Calculations on Nb4Mn6ZnGa (space group P-3m1, trigonal) with r²SCAN yield a largest atomic magnetic moment of 3.00 μ_B, a magnetisation μ_0M of 0.00 T, an absolute value of the spin polarization at E_F of 0.00 % and a ferromagnetic stabilization energy relative to the lowest competing magnetic order of -215 meV per magnetic atom. Calculations on Nb2VO3 (space group P4mm, tetragonal) with r²SCAN (remark: the magnetic order is undecided) yield a largest atomic magnetic moment of 1.26 μ_B, a magnetisation μ_0M of 0.07 T and an absolute value of the spin polarization at E_F of 16 %. Calculations on tetraboron carbide (space group R-3m, rhombohedral) with SCAN yield a formation energy per atom of 1.08 eV atom⁻¹. In experiments on B4C (rhombohedral, R-3m), the formation enthalpy is -72 kJ/mol (298 K). With r²SCAN, we obtain for the (100) surface of Ba3GaAs3 (space group Pnma) a specific surface energy of 0.55 J/m^2. With r²SCAN, we obtain for Cu3Si3B2 (space group R-3, rhombohedral) a net magnetization of 0.00 μB/atom. Calculations on LiNd2RuO6 (space group P21/c) with r²SCAN (remark: 4f moments left out) yield a net magnetization of 0.00 μB/atom. With r²SCAN, we obtain for CdGaAsPo (space group P3m1, trigonal) a net magnetization of 0.00 μB/atom. With r²SCAN, we obtain for PaMnAl (space group Imma, orthorhombic) a net magnetization of 0.64 μB/atom. Calculations on sodium hexafluorophosphate (space group Fm-3m, cubic) with r²SCAN yield a compression modulus of 27 GPa. Calculations on LiZr2Co4Pd2In3 (space group Immm, orthorhombic) (double counting: fixed, bands: r2scan, kelvin: 600) with r²SCAN+DMFT at 600 K with a fixed double counting, paramagnetic yield an energy gap from paramagnetic DMFT of 0.0 eV, a largest PM-state long-lived site magnetic moment along one axis calculated with DMFT of 0.50 μ_B and a maximum instantaneous local moment along a single axis (DMFT) of 1.49 μ_B. With HSE, we obtain for CdZnO2 (space group P-4m2) a computed E_g (direct) of 1.45 eV. With r²SCAN, we obtain for Cr2NiIn (space group C2/m, monoclinic) a net magnetization of 0.01 μB/atom. Calculations on MgZn4Te5 (space group R3m) with HSE06+D3 yield a formation energy per atom of -0.61 eV atom⁻¹. Calculations on ilmenite-type TiSnO3 (space group R-3) with r²SCAN+rVV10 yield a formation energy per atom of -2.59 eV atom⁻¹. Calculations on CaCuN (space group P4_2/mmc, tetragonal) with r²SCAN yield a net magnetization of 0.00 μB/atom. With r²SCAN, we obtain for Ni2Pd3 (space group R-3m) a density of 10.70 g/cm3, an energy above the convex hull of competing phases of 23 meV per atom, an atomisation energy per atom of 4.32 eV atom⁻¹ and a DOS(E_F) of 0.46 per eV per atom. With r²SCAN, we obtain for BaZn3O4 (space group I4/mcm, tetragonal) a net magnetization of 0.00 μB/atom. With r²SCAN+rVV10, we obtain for Mg4(BH4)(BO3)2F (space group C2/c) a density of 1.70 g/cm3, an energy above the convex hull of competing phases of 75 meV per atom and an atomisation energy per atom of 5.09 eV atom⁻¹. Calculations on Pd4Hg4CdTe (space group P-4m2, tetragonal) with r²SCAN+rVV10 yield a formation energy per atom of -0.23 eV atom⁻¹. Calculations on MgSiO2(CO3) (space group C2, monoclinic) with r²SCAN+rVV10 yield a cell volume per atom of 10.9 Å³/atom. Calculations on Y2NiF8 (space group C2/m) with r²SCAN+U (remark: the magnetic order is undecided) yield a net magnetization of 0.00 μB/atom. With r²SCAN, we obtain for a (20-21)-oriented WC-type vanadium(III) nitride surface a specific surface energy of 3.25 J/m^2. With r²SCAN, we obtain for GaBN2 (space group P21) a formation energy per atom of -0.97 eV atom⁻¹. Calculations on Zr5Co5Bi3 (space group R3m, rhombohedral) (double counting: fixed, bands: pbesol, kelvin: 600) with PBEsol+DMFT at 600 K with a fixed double counting, paramagnetic yield an energy gap from paramagnetic DMFT of 0.0 eV, a largest PM-state long-lived site magnetic moment along one axis calculated with DMFT of 0.98 μ_B and a maximum instantaneous local moment along a single axis (DMFT) of 1.56 μ_B.